Computed values

[r2SCAN+rVV10] BaRhSb2 [Cmcm]: unscreened plasma energy of free electrons = 3.59 eV, least unscreened plasma energy over polarisations = 2.70 eV, lowest plasmon = 12.19 eV, plasmonic quality −ε1/ε2 at 633 nm = 0.01, sunlight absorbed by an opaque piece = 48 %, daylight through a 10 nm film = 34 %
[r²SCAN] praseodymium rhenium boride (Pr2Re3B6) [C2/c]: unscreened plasma energy of free electrons = 2.30 eV, least unscreened plasma energy over polarisations = 1.86 eV, lowest plasmon = 18.13 eV, sunlight absorbed by an opaque piece = 50 %, daylight through a 10 nm film = 23 %, width of hyperbolic range = 0.00 eV
[r²SCAN] Y5P4Te [Immm]: unscreened plasma energy of free electrons = 3.20 eV, least unscreened plasma energy over polarisations = 2.53 eV, lowest plasmon = 1.10 eV, width of clear window above plasmon = 0.53 eV, sunlight absorbed by an opaque piece = 65 %, daylight through a 10 nm film = 45 %
[r²SCAN] YMg5 intermetallic [P6/mmm]: unscreened plasma energy of free electrons = 4.56 eV, least unscreened plasma energy over polarisations = 4.25 eV, lowest plasmon = 10.64 eV, plasmonic quality −ε1/ε2 at 633 nm = 0.47, sunlight absorbed by an opaque piece = 31 %, daylight through a 10 nm film = 20 %